crystal  case  method  remark  transition level below conduction band (0/-1) [eV]  transition level above valence band (0/-1) [eV]
interstitial O in amorphous InGaZnO4  at a site where it rests at charge 0 as a peroxide ion, with O bonded to Ga at 1.88 Å, Zn at 2.07 Å, and O bonded to Zn at 2.00 Å, Zn at 2.22 Å  DD-PBE0  a learned potential made the glass; not checked against measurements, and a related check on crystals missed; a single hole may be bound too weakly; one site in one model  1.02  2.51